Compound	System	Functional	Remark	Initial-state Ga 1s binding-energy shift (relative to its element's mean in the defect-free film) [eV]	Initial-state Ga 1s binding-energy shift (relative to the same atom without the defect) [eV]
amorphous InGaZnO4 (cooled at 270 K/ps)	Ga atom (bonded to 4 O; to 5 O without the defect; 2.42 Å from the defect) at an O vacancy (charge 0; the missing O was bonded to 2 In and 1 Ga; nearest metals In at 1.7 Å, In at 1.8 Å, Ga at 2.4 Å, Ga at 3.5 Å and In at 3.7 Å)	r²SCAN	not checked against measurements; a learned potential made the glass; includes a lasting rearrangement of the glass; with the core hole its sign may differ	0.61	0.90